[LDA] tetragonal P42/nmc ZrO2 with Al substituting 6.25% of the cation sites and charge-compensating vacancies on 1.56% of the O sites, epitaxial constraint: polar phase (111), biaxial strain +3%, orientation of lowest energy for this phase, 1 SQS, Zr30Al2O63 (remark: not checked against measurements; the tetragonal cell is distorted, and is tetragonal only on average): shortest edge of the pseudocubic cell = 5.066 Å, middle edge of the pseudocubic cell = 5.073 Å, longest edge of the pseudocubic cell = 5.177 Å
[PBEsol] antipolar Pbca-Hf0.5Zr0.5O2 with 12.5% of the host cations replaced by iron and 3.12% of the oxygen sites left vacant to compensate, stress-free, Hf14Zr14Fe4O62 SQS supercell, one configuration (remark: not checked against measurements): shortest edge of the pseudocubic cell = 5.013 Å, middle edge of the pseudocubic cell = 5.025 Å, longest edge of the pseudocubic cell = 5.194 Å
[PBEsol] monoclinic (P21/c) ZrO2 with Ga on 6.25% of the cation sites and F on 3.12% of the anion sites, stress-free, one quasi-random Zr30Ga2O62F2 cell (remark: not checked against measurements): shortest edge of the pseudocubic cell = 5.126 Å, middle edge of the pseudocubic cell = 5.182 Å, longest edge of the pseudocubic cell = 5.314 Å
[r2SCAN] (Ga, Ta)-codoped t-ZrO2 (P42/nmc) with dopants on 6.25% and 6.25% of cation sites, respectively, stress-free, Zr28Ga2Ta2O64 SQS supercell, one configuration (remark: not checked against measurements): shortest edge of the pseudocubic cell = 5.073 Å, middle edge of the pseudocubic cell = 5.078 Å, longest edge of the pseudocubic cell = 5.266 Å